compound  symmetry  theory  energy above hull [meV/atom]  cohesive energy [eV/atom]  density [g/cm³]  formation energy with spin-orbit coupling [eV/atom]
In3PuS6  P21/m  DFT (r2SCAN)  34  3.90  5.86  -1.075